## monoclinic Cu2 K1 Na1 Te2 (space group No. 12)
HSE06 results
lattice parameter a: 7.713 Å
lattice constant b: 4.454 Å
cell parameter along the c axis: 9.315 Å
calculated density: 4.611 g/cm³
avg. NN distance rNN: 2.863 Å
mean Te–neighbor distance (3 nearest neighbors): 2.573 Å

## trigonal O6 S1 Sr1 Zr1 (space group No. 149), shear strain of +3.6% between the [11-20] and [0001] directions
r2SCAN+D3(BJ)-ATM results
strain energy Es: 2.171 meV/atom
tangential stress: 1.454 GPa

## hexagonal Al2 Au1 Ni1 Ti2 (space group No. 187)
EAM (force field) results
remark: without LO-TO splitting
highest phonon wavenumber at q = 0 (without LO–TO splitting): 294 cm-1

## Mg2In2S3Te2 (space group P-3m1)
rev-vdW-DF2 results
volume: 26 Å³/atom